Computed values

CoCu (C2/m), -1.6% uniaxial strain along [100]
functional: GGA-PBE
remark: doubtful: the average over energy may be far from the value at the Fermi level itself, and can even change the other way
density of states within about 0.2 eV of the Fermi level: 0.914 states/eV per atom
mean Fermi velocity: 2.739 10⁵ m/s
spin polarisation near the Fermi level: -61.53 %

NiAs-type SnCu (P6$_{3}$/mmc)
functional: DFT-LDA
density of states within about 0.2 eV of the Fermi level: 0.320 states/eV per atom
mean Fermi velocity: 11.24 10⁵ m/s

MnZnTe2 (R-3m)
functional: r²SCAN
density of states within about 0.2 eV of the Fermi level: 0.434 states/eV per atom
mean Fermi velocity: 5.384 10⁵ m/s
spin polarisation near the Fermi level: 13.11 %
largest spin moment on one atom: 4.000 μB

GeSc2Se2Te2 (R3m), at 2 GPa
functional: PBE+D3(BJ)
density of states within about 0.2 eV of the Fermi level: 0.841 states/eV per atom

La$_{2}$ScTiO$_{6}$ (Fm$\bar{3}$m), lattice fixed to that of La$_{2}$ScAlO$_{6}$
functional: GGA-PBEsol
density of states within about 0.2 eV of the Fermi level: 0.374 states/eV per atom

PbSi$_{3}$C$_{2}$Ge$_{2}$ (P3m1)
functional: rev-vdW-DF2
density of states within about 0.2 eV of the Fermi level: 0.189 states/eV per atom

Nb$_{2}$AsP (Imm2)
functional: TPSS
remark: doubtful
density of states within about 0.2 eV of the Fermi level: 0.177 states/eV per atom

TiTaC$_{2}$ (C2/m), +2.25% axial strain along [001] at fixed cross-section
functional: r²SCAN
density of states within about 0.2 eV of the Fermi level: 0.278 states/eV per atom
energy relative to the unstrained cell: 9.408 meV/atom
uniaxial stress, positive in tension: 12.48 GPa